According to PET-MAD-S 1.6 (machine-learned potential), a (111) slab of L12 ZrPt3 (thickness t = 9.2 Å) has a surface formation energy of 1.94 J/m^2.
At the HSE12 level, a (11-20) slab of RuRh2Pd (R-3m) (thickness t = 6.7 Å) (remark: doubtful: it includes the strain energy of another functional's geometry) shows a surface formation energy of 2.37 J/m^2.
At the SevenNet-0 (machine-learned potential) level, a (100) slab of Sc2ZrAl5 (I4/mmm) (thickness t = 8.2 Å) shows a surface formation energy of 1.31 J/m^2.
According to WC, a (100) slab of Ag5F4Br (I4/m) (thickness t = 3.9 Å) has a surface formation energy of 0.49 J/m^2.